Formula; Functional; Remark; Valence offset (film less substrate) [eV]; Conduction offset (film less substrate) [eV]
cubic BaSnO3(110)/perovskite SrBiO3(010) stack; r2SCAN+rVV10 with HSE06 band edges; -; -1.76; -0.262
4H SiC(11-20)/hexagonal GaN(11-20) stack, coincidence cell 2; r2SCAN+rVV10 with HSE06 band edges; -; 0.698; 0.640
cubic KBr(100)/tetragonal MnF2(110) stack; r2SCAN+rVV10 with HSE06 band edges; -; 0.0897; 0.788
cubic ZnGa2O4(100)/spinel ZnCr2O4(100) stack; r2SCAN+rVV10 with HSE06 band edges; -; -1.30; -1.14
P63mc CdSe(11-20) on Fm-3m Na2Se(110), fit 3; r2SCAN+rVV10 with HSE06 band edges; -; 0.186; -1.30
cubic CsF(100)/orthorhombic SrN6(011) stack, coincidence cell 2; r2SCAN+rVV10 with HSE06 band edges; -; -0.641; 1.79
cubic Sc4C3(100)/tetragonal K2PtCl4(001) stack; r2SCAN+rVV10 with HSE06 band edges; -; 2.95; 0.848
cubic CaS(100)/cubic Si(110) stack, coincidence cell 2; r2SCAN+rVV10 with HSE06 band edges; -; -2.19; 0.0876
rock-salt LiF(100)/cubic ZnSe(100) stack; r2SCAN+rVV10 with HSE06 band edges; -; -4.83; 4.67
cubic KZnF3(100)/orthorhombic CsPbBr3(010) stack; r2SCAN+rVV10 with HSE06 band edges; -; -3.26; 1.45
cubic SrS(100)/monoclinic Ga2O3(100) stack; r2SCAN+rVV10 with HSE06 band edges; -; 2.27; 1.51
cubic LiBr(110)/cubic Mg2Sn(110) stack; r2SCAN+rVV10 with HSE06 band edges; -; -4.42; 1.67
orthorhombic PbCl2(001)/hexagonal CdSe(11-20) stack, coincidence cell 3; r2SCAN+rVV10 with HSE06 band edges; -; -1.25; 1.55
Fm-3m NaCl(100) on Pnma BaSi2O5(100); r2SCAN+rVV10 with HSE06 band edges; -; 0.0483; 0.0531
B1 KI(100)/tetragonal ZnP2(001) stack; r2SCAN+rVV10 with HSE06 band edges; -; -2.21; 0.379
pyrochlore La2Zr2O7(110)/monoclinic LaTaO4(001) stack; r2SCAN+rVV10 with HSE06 band edges; -; -0.478; 0.0696
trigonal ZrS2(0001)/hexagonal perovskite Ba5Nb4O15(0001) stack; r2SCAN+rVV10 with HSE06 band edges; -; -0.670; -3.10
monoclinic ZrO2(110)/monoclinic Zn2V2O7(110) stack; r2SCAN+rVV10 with HSE06 band edges; -; 0.402; 2.15
Fm-3m CaS(100) on P42/nmc Zn3P2(001); r2SCAN+rVV10 with HSE06 band edges; -; -2.89; -0.670
tetragonal BiOBr(001)/cubic SrTiO3(100) stack; r2SCAN+rVV10 with HSE06 band edges; -; -1.44; -1.98
orthorhombic Bi2S3(100)/cubic Si(110) stack; r2SCAN+rVV10 with HSE06 band edges; -; -1.47; -0.960
cubic NaCl(100)/rhombohedral KBrO3(11-20) stack; r2SCAN+rVV10 with HSE06 band edges; -; -0.281; 1.62
trigonal MgCl2(0001)/trigonal BaMg2Sb2(0001) stack; r2SCAN+rVV10 with HSE06 band edges; -; -5.25; 0.583
cubic CaTe(100)/cubic Sc2O3(100) stack; r2SCAN+rVV10 with HSE06 band edges; -; 3.62; -0.0432
Ruddlesden-Popper Ba2ZrS4(001)/orthorhombic Sr2SnS4(010) stack; r2SCAN+rVV10 with HSE06 band edges; -; 0.580; -1.64
cubic RbF(100)/cubic BaO(100) stack, coincidence cell 2; r2SCAN+rVV10 with HSE06 band edges; -; -3.71; 0.810
cubic BaO(100)/orthorhombic BaSi2O5(100) stack; r2SCAN+rVV10 with HSE06 band edges; -; 2.29; -1.16
Pnma SrSnO3(010) on Pbam Bi2Al4O9(001), fit 4; r2SCAN+rVV10 with HSE06 band edges; -; -0.237; -0.523
I41/amd TiO2(112) on R-3m CdCN2(11-20), fit 3; r2SCAN+rVV10 with HSE06 band edges; -; -1.65; -1.65
cubic NaCl(100)/tetragonal PrOI(001) stack; r2SCAN+rVV10 with HSE06 band edges; 4f levels left out; -0.697; 1.67
tetragonal ZnF2(101)/rhombohedral La4Ti3O12(0001) stack; r2SCAN+rVV10 with HSE06 band edges; -; -2.18; -0.527
P-4m2 CdZnTe2(100) [zincblende (110)] on F-43m CdTe(110); r2SCAN+rVV10 with HSE06 band edges; -; 0.0826; 0.321